First-principles data

crystal; space group; method; remark; excess enthalpy over a mechanical mixture of R-3m CsAcS2 and R-3m CsAcSe2 [meV/atom]
AcCsSeS; P2/m, monoclinic; HISS; doubtful: it includes the strain energy of another functional's geometry; 8.841